Calculated properties

crystal, space group, method, result
trigonal Ag2ThP2, No. 164, hybrid DFT (HSE06), calculated E_g^dir 1.80 eV
Sr2TiSiO6, Fm-3m, hybrid DFT (HSE06), calculated E_g^dir 4.02 eV; ρ 5.40 g cm⁻³; energy relative to competing phases 107 meV atom⁻¹
triclinic GaYK2Te4, No. 2, hybrid DFT (HSE06), calculated E_g^dir 1.89 eV
orthorhombic VAgF7, No. 74, r2SCAN+U, calculated E_g^dir 0.93 eV
CsKMnFe4O9, Cmcm, r2SCANh, calculated E_g^dir 2.26 eV; ρ 4.65 g cm⁻³
trigonal Ta3Li9N8, No. 164, hybrid DFT (HSE06), calculated E_g^dir 2.07 eV
Tl2AgI3, R-3, HSEsol, calculated E_g^dir 3.16 eV; calculated energy gap including spin-orbit interaction 2.69 eV; ρ 7.34 g cm⁻³; energy relative to competing phases -4 meV atom⁻¹
tetragonal ordered Mg0.25Hg0.75Se, No. 121, hybrid DFT (HSE06), calculated E_g^dir 0.78 eV